- monoclinic Ba2N2Te (C2/m): hybrid DFT (HSE06) sizes of the largest moments within atomic spheres (N) 0.25 μB
- monoclinic FeF2·2H2O (C2/m): hybrid DFT (HSE06) sizes of the largest moments within atomic spheres (Fe) 3.49 μB